We ran r2SCAN+rVV10 on strontium hexafluorosilicate [Fm-3m] and found that its volume per atom is 17.1 Å³ per atom.

We ran r2SCAN+rVV10 on the neutral Te vacancy (V_{Te}) in In2GeTe [I-42d] (Te-rich conditions) and found that its defect formation energy is 2.90 eV.